First-principles data

According to r²SCAN, the (10-10) surface of Co2Al2Ge (P-3m1) (no spin) has a vacuum work function of 4.68 eV.
At the r2SCAN+rVV10 level, a (101̄4)-oriented corundum-type vanadium sesquioxide surface shows a vacuum work function of 4.38 eV. As measured, V2O3 (R-3c) has a work function of 4.9 eV (photoemission spectroscopy).
According to r²SCAN, a (202̄5)-oriented Sc₂CuAl₃ surface (#166) has a vacuum work function of 3.68 eV.
According to r²SCAN, the (102) surface of CoPdPt2 (P4/mmm) has a vacuum work function of 5.23 eV.